Formula; Space group; Case; Theory; Remark; Resistivity at 300 K [μΩ cm]
BaSrCu2As2; P-3m1; on the lattice of BaSrPt2As2; PBEsol; doubtful; 86.1
Zr6CO5; P4/mmm; -; PBEsol; -; 38.4
Pt5InAs; P4/mmm; -; PBEsol; -; 15.0
Rh2PdSn; I4/mmm; -; r2SCAN; -; 28.0
PdPtSi2; Pmn21; -; r2SCAN; -; 17.9
Ta3Ru; Fm-3m; -; r2SCAN; -; 9.3
ScAl2; P63/mmc; -; PBEsol; -; 18.8
Nb4InB2P; P-6m2; -; PBEsol; doubtful; 37.7
SrPd4In; F-43m; -; PBEsol; -; 30.0
Pt3Zn; P4/mmm; -; PBEsol; -; 10.8
YHfPt4Zn2; P-6m2; -; r2SCAN; -; 20.9
InZr3; I4/mmm; -; PBEsol; -; 46.6
PtPd6Cu; Fm-3m; -; r2SCAN; -; 10.0
Pt2CuZn; P4/mmm; -; r2SCAN; -; 4.8
Ta2WSi2; P4/mbm; -; PBEsol; -; 41.7
Cu4BP; P4/mmm; -; r2SCAN; -; 8.4
NiCu7; Fm-3m; -; r2SCAN; -; 2.6
Ru5Pt3; Amm2; -; PBEsol; -; 20.3
TiRuIrSn; I-4m2; -; PBEsol; -; 31.9
Ta4WNb; P4/mmm; -; r2SCAN; -; 15.6
TiNbSi2As2; P4mm; -; PBEsol; -; 23.5
Ti3ZrRu4; Pmmm; on the lattice of Ti3NbRu4; PBEsol; -; 5.8
VRh2Pt; P4/mmm; -; r2SCAN; -; 19.2
Rh2LiSi2; P4/mbm; -; r2SCAN; doubtful; 24.3